According to PET-MAD-S 1.6 (machine-learned potential), CdMgSe₄Zn₂ [P4̄2m] has an atomic volume of 25.0 Å³ per atom.
According to PBE+D3(BJ), Cd₄SSe₂Te [P3m1] (2 + 2 superlattice) has an atomic volume of 29.6 Å³ per atom.
According to PBE, ZnCdS2 [Pmmn] (4 + 4 superlattice) has an atomic volume of 18.7 Å³ per atom.
At the MACE-MPA-0 (machine-learned potential) level, zinc-blende GeSi shows an atomic volume of 21.7 Å³ per atom.